Simulation summary

PBE+D3(BJ) gives Se2 Te2 V1 Zr1 [Pm, monoclinic] a cell parameter a of 6.249 Å, a unit-cell edge length b of 3.631 Å, a cell length c of 6.296 Å, a theoretical density of 6.455 g/cc, an average nearest-neighbor distance of 2.619 Å and a cell angle beta (conventional cell) of 90.25 degrees.
HSE06@PBE gives the (100) surface of Mg2SnSiN4 [I-4] (11.8 Å film) an E$_{vac}$ − E$_{CBM}$ of 5.25 eV.
r²SCAN+rVV10 gives a two-dimensional (2D) nanosheet of Mo1 Se4 Ta1 [Cm, monoclinic] (3-layer) a work function of 5.68 eV.
r2SCAN gives V$_\text{W}$[0] in O3 W1 [P4/nmm, tetragonal] (32 atoms per supercell) a theoretical widest band gap in the vicinity of the Fermi level of 0.697 eV and a theoretical occupied-unoccupied gap of 0.000 eV. When undoped O3 W1 (γ, monoclinic I) is measured, the band gap is 2.6 eV (298 K).
PET-OMat-S (machine-learned potential) gives Mo3 N4 W1 [P$\bar{6}$m2, hexagonal] a Hill-averaged shear modulus G$_{H}$ of 209.2 GPa, a polycrystalline Young's modulus (Hill) of 524.2 GPa, an elastic stiffness coefficient c$_{11}$ of 602.2 GPa, an elastic stiffness coefficient c$_{12}$ of 226.9 GPa, an elastic stiffness coefficient c$_{13}$ of 201.6 GPa and an elastic stiffness coefficient c$_{33}$ of 727.2 GPa.
HSEsol predicts that Te$_\text{i}$[0] in Ge1 Sb2 Te4 [R3m, rhombohedral] (28 atoms per supercell) has a theoretical occupied-unoccupied gap of 0.000 eV.
PBEsol gives cristobalite-like GeSe$_{2}$ [I$\bar{4}$2d, tetragonal] a volume of 26.8 Å^3/atom.
rev-vdW-DF2 gives Ge2SSe [Pmn21] a Hill-averaged shear modulus G$_{H}$ of 20.90 GPa, a polycrystalline Young's modulus (Hill) of 50.74 GPa and a Hill-averaged Poisson ratio of 0.214.
PBEsol predicts that the (010) Si2 Ti1 surface [Immm, orthorhombic] (8.5 Å thick film) has a total DOS at the Fermi energy of 0.349 states/eV per atom.
PBEsol gives the (11$\bar{2}$0) Mg1 Te2 Zn1 surface [P3m1, trigonal] (8.8 Å thick film) a theoretical E$_{g}$ of 2.24 eV.
WC gives 4H-SiC [P63mc] (under -1.6% of biaxial strain in the (0001) plane) a theoretical widest band gap in the vicinity of the Fermi level of 2.012 eV and a theoretical occupied-unoccupied gap of 2.012 eV. Experiment gives unstrained SiC (4H, P63mc) a band gap of 3.26 eV (below 5 K).
PBE gives the (001) Co2Si-type Ni$_{2}$Ge surface (3.6 Å thick film) a surface formation energy of 1.47 J m-2.